When tetragonal InNi₄Y₂Si₃ [P4̄m2] is calculated with r2SCAN, the real permittivity ε′ at 633 nm is -0.60 and the imaginary part of the dielectric constant at a wavelength of 633 nm is 13. When tetragonal NbZrGe [P4/nmm] is calculated with r2SCAN, the real permittivity ε′ at 633 nm is 3.0 and the imaginary part of the dielectric constant at a wavelength of 633 nm is 19. We ran r2SCAN on Ti4PdPt [P4/mmm] and found that its real permittivity ε′ at 633 nm is -5.9 and its imaginary part of the dielectric constant at a wavelength of 633 nm is 30. We ran r2SCAN on orthorhombic PtHf₃C [Cmcm] and found that its real permittivity ε′ at 633 nm is -2.3 and its imaginary part of the dielectric constant at a wavelength of 633 nm is 19. When tetragonal In₂AgTe₄ [I4̄] is calculated with r2SCAN+rVV10, the real permittivity ε′ at 633 nm is 8.5 and the imaginary part of the dielectric constant at a wavelength of 633 nm is 1.4. When tetragonal Ga₂CuNiY [I4̄m2] is calculated with r2SCAN, the real permittivity ε′ at 633 nm is -4.8 and the imaginary part of the dielectric constant at a wavelength of 633 nm is 8.6. We ran r2SCAN on cubic InHg₂Eu [Fm3̄m] and found that its real permittivity ε′ at 633 nm is -17 and its imaginary part of the dielectric constant at a wavelength of 633 nm is 11. When monoclinic Ni₄ZrHf₂P₄ [Pm] is calculated with r2SCAN, the real permittivity ε′ at 633 nm is 6.5 and the imaginary part of the dielectric constant at a wavelength of 633 nm is 20. We ran r2SCAN on hexagonal Al₁₂Au₇Ba₂ [P6̄] and found that its real permittivity ε′ at 633 nm is -7.2 and its imaginary part of the dielectric constant at a wavelength of 633 nm is 24. We ran r2SCAN on rhombohedral In₂Pt₉La [R3̄m] and found that its real permittivity ε′ at 633 nm is -6.9 and its imaginary part of the dielectric constant at a wavelength of 633 nm is 32. When trigonal PtIr₂Mg₆ [P3̄m1] is calculated with r2SCAN, the real permittivity ε′ at 633 nm is -6.1 and the imaginary part of the dielectric constant at a wavelength of 633 nm is 17. When tetragonal FeMgAs [P4/nmm] is calculated with r2SCAN, the real permittivity ε′ at 633 nm is 15 and the imaginary part of the dielectric constant at a wavelength of 633 nm is 16.